At the r2SCAN level, orthorhombic lead hafnium oxide in Imma shows a unit cell dimension a of 5.806 Å, a b of 8.147 Å, a unit-cell edge length c of 5.834 Å, a density of 10.44 g/cm^3, an average nearest-neighbor distance ⟨dNN⟩ of 2.184 Å and a shortest distance between lead and a neighbouring atom of 2.609 Å.